{"formula": "amorphous Si2N2O (NH2: 1.7 nm⁻², OH: 3.4 nm⁻², NH: 3.4 nm⁻²)", "case": "surface Si atom (bonded to O and 2 N, and to O of the adsorbate; 1.9 Å below the adsorbate-free surface's top heavy atom) beside adsorbed atomic O, coverage 0.85 per nm²", "xc": "r²SCAN+rVV10", "remark": "one small patch, and a learned potential made the glass; the surface is metastable, as it has a lower form; a bond of the surface opens", "silicon–oxygen bond length [Å]": 1.63, "distance from Si to its nearest bonded N neighbour [Å]": 1.67, "distance from Si to its farthest bonded N neighbor [Å]": 1.75, "Si–O(ads) bond length [Å]": 1.67}
{"formula": "Ge", "sg": "Fd-3m", "case": "Ge vacancy at the 90° Shockley partial, Burgers vector 1/6⟨112⟩, line along ⟨110⟩, glide plane (111), core structure: glide set, with the single-period reconstruction, one defect per 16.1 Å of line", "xc": "HSE06 on r²SCAN geometries", "remark": "not checked against measurements; an electronic state is unsure", "equilibrium charge state q at the dislocation core for E_F = E_VBM + E_g/2 [e]": -1, "lowest-formation-energy charge state in the bulk crystal, E_F at midgap [e]": -2, "charge transition level ε(0/-1) at the dislocation core, relative to the bulk VBM [eV]": 0.36, "ε(0/-1) − E_VBM in the bulk [eV]": 0.23, "ε(-1/-2) − E_VBM in the bulk [eV]": 0.34, "ε(-2/-3) − E_VBM in the bulk [eV]": 0.56}
{"formula": "monoclinic ZrO2", "sg": "P21/c", "case": "Mo on Zr's site, in its lowest form at each charge", "xc": "DD-r²SCAN", "remark": "not checked against measurements", "relaxation volume (charge state +2, electron reservoir at the VBM) [Å3]": -6.5, "V_rel (q = +2, E_F = CBM) [Å3]": -5.9, "dΔE_f/dε for (001) in-plane biaxial strain (positive in tension), q = +2, ε_F = 0 at the VBM [meV/%]": 173, "slope of defect formation energy vs. tensile strain, uniaxial stress along [100], charge +2, Fermi level at the valence band edge [meV/%]": 115}
{"formula": "interstitial N near the interface of amorphous Al2O3 on amorphous InGaZnO4", "case": "1.1 Å into the amorphous InGaZnO4 from interface 1, bonded to 1 Ga + 2 O at charge +3, bonded to 1 Al + 1 Ga + 1 O + 1 Zn at charge -1", "xc": "HSE06 hybrid DFT", "remark": "one site in one model; a metastable level; the glass itself may hold the carrier; not converged with the cell's size; this method missed its lab check; includes rebonding", "ΔQ (+3/+2) [amu^½ Å]": 22.2}
{"formula": "interstitial hydrogen impurity just beneath the (10-11) face of ruthenium", "case": "the most weakly bound atom of an adsorbed layer of 15.1 H atoms/nm² (10 per cell), with the others left on the surface, most stable site 2.15 to 4.3 Å deep", "xc": "rev-vdW-DF2", "height h of H above the top atoms of the bare surface [Å]": -3.17, "H–Ru nearest-neighbour distance [Å]": 1.93, "nearest-neighbor H–H distance between this atom and the rest of the layer [Å]": 4.40, "Bader charge of the hydrogen atom [e]": -0.18}
{"formula": "F on O's site in amorphous In-Zn oxide (In:Zn = 1:5)", "case": "at an O site originally bonded to Zn at 1.96 Å, Zn at 1.99 Å, Zn at 2.01 Å, Zn at 2.09 Å", "xc": "HISS", "remark": "a learned potential made the glass; not checked against measurements; one site in one model; includes a lasting rearrangement of the glass", "Fermi level, counted upwards from the conduction band minimum, at which the ion takes two electrons and parts into a neutral O vacancy and a distant ion (charge +1) [eV]": 0.57}
{"formula": "cyclo-C(CH2O)CHCHCHCH adsorbed on Rh(100)", "xc": "rev-vdW-DF2", "remark": "this method missed its lab check", "energy of formation from H2O(g), CH4(g) and H2(g) [eV]": 4.34}
{"formula": "Ti_Si defect near the polar-face SiO2/4H-SiC interface", "case": "1.3 Å into the 4H-SiC from interface 2, the C face, (000-1), of 4H-SiC against SiO2, at a site bonded to 4 C, Fermi level at the VBM of 4H-SiC, against hcp Ti and Si", "xc": "HSE06 hybrid DFT", "remark": "one site in one model; a hybrid's energy for a metal is a doubtful reference; not checked against measurements", "defect formation energy in charge state +1 [eV]": 1.00, "defect formation energy in charge state 0 [eV]": 1.16, "defect formation energy in charge state -1 [eV]": 4.18}
{"formula": "TiSi2O6 glass", "case": "one H2O molecule, at one cell's bottleneck, in a ring of 4 Ti, 5 Si and 9 O atoms, centred 1.92 Å from the nearest atom of the undisturbed glass, closest contact H to O 2.21 Å, at the transition state", "xc": "r²SCAN+rVV10", "remark": "a learned potential made the glass; a lower path may be missing", "net AIM charge on the molecule [e]": 0.02, "maximum bond length in the molecule [Å]": 0.974, "max. atomic displ. (host atoms) [Å]": 0.62, "glass-network distortion energy ΔE_dist [eV]": 0.68}
{"formula": "clean (111) surface of iridium", "case": "C atom (in C11H10Co2O5; bonded to 2 C and 2 Co) of the adsorbed product of the step CCTBA → CO* + C11H10Co2O5* (CCTBA dissociates at its Co-C bond), coverage 0.98 per nm²", "xc": "r²SCAN ΔSCF on r²SCAN+rVV10 geometries", "remark": "not checked against measurements; the product may have lower forms", "core-level C 1s binding-energy shift (relative to C bonded to 2 C and 2 Co in gaseous CCTBA, after adding the adsorbate-free surface's work function) [eV]": -1.27, "initial-state part of the C 1s shift (relative to C bonded to 2 C and 2 Co in gaseous CCTBA, after adding the adsorbate-free surface's work function) [eV]": 0.70, "final-state (screening) part of the C 1s shift (relative to C bonded to 2 C and 2 Co in gaseous CCTBA, after adding the adsorbate-free surface's work function) [eV]": -1.97}
{"formula": "bare RuO2(110)", "case": "ordered monolayer of the carboxylic acid C7H6O2 (R-COOH → RCOO* + H*, R = phenyl, H* on a surface anion), 2.55 molecules per nm², 1 per cell", "xc": "rev-vdW-DF2", "remark": "r2SCAN+rVV10's magnetism here may be an artefact; without spin, though the layer may be magnetic", "average number of bonds to the surface [per molecule]": 2, "bond length ⟨r(O_mol–Ru_surf)⟩ [Å]": 2.09}
{"formula": "alpha-Al2O3", "case": "fluorine-hafnium pair (F_{O}–Hf_{Al}), charge -1, spin 1/2, about C1 symmetry, nucleus: O with 4 Al at 1.87 to 2.01 Å, 3.32 Å from the atom with the most spin", "xc": "HSE06 hybrid DFT", "¹⁷O hyperfine coupling (A_xx + A_yy + A_zz)/3 [MHz]": -45.3, "anisotropic ¹⁷O hyperfine coupling constant b (A∥ = a + 2b) [MHz]": -6.12, "C_Q(¹⁷O) [MHz]": 2.50, "nuclear quadrupole coupling asymmetry η": 0.47, "net spin within the atom's Voronoi cell [electrons]": 0.062, "s contribution to the site's PAW-sphere spin magnetisation [electrons]": 0.005}
{"formula": "clean (0001) surface of titanium", "case": "surface Ti atom (bonded to 9 Ti, and to 3 C of the adsorbate; 0.2 Å above the adsorbate-free surface's top heavy atom) beside reacted acetylacetone (enol) (split into C5H7O (on Ti), O (on Ti) and H (on Ti)), coverage 0.84 per nm²", "xc": "r²SCAN+rVV10", "remark": "other products may be lower", "shortest Ti-Ti bond distance [Å]": 2.81, "longest Ti–Ti bond [Å]": 3.14, "smallest r(Ti–C) to the adsorbed species [Å]": 2.13, "d_max(Ti–C) to the adsorbate [Å]": 2.41}
{"formula": "aluminum nitride AlN", "case": "gallium-hydrogen pair (Ga_{Al}–H_{i}), charge 0, spin 1/2, about Cs symmetry, nucleus: Al with 4 N at 1.88 to 1.90 Å, 3.97 Å from the atom with the most spin, mean of 2 alike", "xc": "r²SCAN on HSE06 geometries", "remark": "this charge is never the stable one; the isotropic part lacks core polarization", "²⁷Al Fermi contact coupling A_iso [MHz]": 26.3, "axial part b of the aluminum-27 hyperfine interaction (A∥ = A_iso + 2b) [MHz]": 2.72}
{"formula": "gas-phase ligand exchange Ru(MeCp)2 + Al(CH3)3 → Ru(MeCp)(CH3) + Al(MeCp)(CH3)2", "xc": "PBE0-D3(BJ)//ωB97X-D3(BJ)", "remark": "not checked against measurements; one step's saddle wasn't found in DFT", "enthalpy of the singlet transition state for step 1 of 2 relative to the separated reactants at 298 K [kJ mol⁻¹]": 131.8}
{"formula": "amorphous In-Ga mixed oxide with a molar In-to-Ga ratio of 1:5", "case": "O atom (bonded to 1 In and 2 Ga; 3.19 Å from the defect) at an O vacancy holding one H (charge -1; as H on metal; the missing O was bonded to 1 In and 2 Ga; nearest metals Ga at 1.6 Å, In at 1.7 Å, Ga at 2.2 Å, Ga at 3.3 Å and In at 3.4 Å)", "xc": "r2SCAN meta-GGA", "remark": "not checked against measurements; a learned potential made the glass; metals trap two of the electrons, and in HSE06 such forms are almost never as stable as charge +1; includes a lasting rearrangement of the glass; without the cell's charged background, about 0.2 eV higher per unit of positive charge; with the core hole its sign may differ", "initial-state contribution to the O 1s binding energy shift from the average over O atoms in the defect-free film [eV]": -0.46, "initial-state O 1s core-level binding energy shift relative to the same atom in the defect-free structure [eV]": -0.37}
{"formula": "neutral complex [TiO(C5H7O2)2(H2O)] in water", "case": "octahedral, singlet, ligand bound by 4 carbonyl O; ligand, in any protonation state: acetylacetonate", "xc": "ωB97M-V/SMD//B3LYP-D4 with 12 explicit outer waters", "net IAO charge on the outer-sphere waters [e]": -0.20}
{"formula": "β-Si3N4(0001) (NH2: 6.0/nm², NH: 6.0/nm²)", "case": "reaction Ta-N-H* + TaCl5 → Ta-N-TaCl4* + HCl (next cycle's ligand exchange; following N-H* + TaCl5 → N-TaCl4* + HCl and then N-TaCl4* + NH3 → N-TaCl3(NH2)* + HCl and then N-TaCl3(NH2)* + NH3 → N-TaCl2(NH2)2* + HCl and then N-TaCl2(NH2)2* + NH3 → N-TaCl(NH2)3* + HCl and then N-TaCl(NH2)3* + NH3 → N-Ta(NH2)4* + HCl; the grafted Ta is bonded to one NH of the surface), 1.50 nm² cell", "xc": "rev-vdW-DF2//r²SCAN+rVV10", "remark": "not checked against measurements", "adsorption energy E_ads of the reactant (negative = exothermic) [eV]": -1.88, "E(separated products) − E(separated reactants) [eV]": -0.84, "overall reaction energy at the most favourable site found (isolated reactants → isolated products) [eV]": -0.96, "ΔE (separated reactants → adsorbed products, before desorption) [eV]": -1.28, "volatile by-product desorption energy [eV]": 0.44}
{"formula": "amorphous indium gallium zinc oxide with an atomic ratio of In:Ga:Zn = 2:3:1", "case": "O atom (bonded to 2 Ga and 1 Zn at 1.81 to 1.98 Å), defect-free, quenched sample 6", "xc": "HSE06 on r²SCAN geometries", "remark": "such values missed their lab check; a learned potential made the glass", "¹⁷O quadrupole coupling C_Q (eQV_zz/h) [MHz]": 4.68}
{"formula": "zinc-blende BAs", "case": "silicon-hydrogen pair (Si_{B}–H_{i}), charge 0, C3v symmetry, local vibrational mode: the 2nd highest of 4, a bend or wag of H across its bond to Si, 2-fold degenerate", "xc": "r2SCAN meta-GGA", "Δω_harm (H→D at the defect) [cm⁻¹]": -314.1, "ν(H)/ν(D) (harmonic, H → D at the defect)": 1.401}
{"formula": "CH4 adsorbed on the Al-terminated (110) face of Al3Ta after preadsorption of 8.6 CH3 species per nm²", "case": "1.4 nm² cell", "xc": "r²SCAN+rVV10//rev-vdW-DF2", "remark": "the same calculation in rev-vdW-DF2 missed its lab check on clean surfaces; the layer has a lower arrangement that the search missed", "ΔE_ads (negative for stable adsorption) [eV]": -0.14, "adsorption energy difference from the bare surface (positive if weaker) [eV]": 0.00}
{"formula": "alpha-quartz SiO2", "sg": "P3221", "case": "B on Si's site next to interstitial Li, charge -1, spin 1/2, about C1 symmetry, nucleus: O with 2 Si at 1.60 to 1.75 Å and 1 Li at 2.09 Å, 1.75 Å from the atom with the most spin", "xc": "r²SCAN on HSE06 geometries", "remark": "this charge is never the stable one; in a test radical the isotropic part was over 25% off the all-electron value", "¹⁷O hyperfine coupling (A_xx + A_yy + A_zz)/3 [MHz]": -209, "anisotropic ¹⁷O hyperfine coupling constant b (A∥ = a + 2b) [MHz]": -14.5}
{"formula": "Ti-Al compound TiAl3", "sg": "I4/mmm, no. 139", "case": "aluminum-site scandium (Sc_{Al}), the lowest of the inequivalent sites", "xc": "r2SCAN meta-GGA", "remark": "not checked against measurements", "dissolution energy of Sc with elemental bulk Sc and Al as reference states [eV]": 0.55}
{"formula": "LaAlO3 glass", "case": "one H2O molecule, at one cell's lowest site, centred 2.27 Å from the nearest atom of the undisturbed glass, closest contact H to O 1.53 Å, at rest", "xc": "r²SCAN+rVV10", "remark": "a learned potential made the glass; for the intact gas, which may also react with the glass", "7th largest harmonic wavenumber of the guest species with the host immobilized [cm⁻¹]": 400, "8th largest harmonic wavenumber of the guest species with the host immobilized [cm⁻¹]": 280, "9th largest harmonic wavenumber of the guest species with the host immobilized [cm⁻¹]": 220}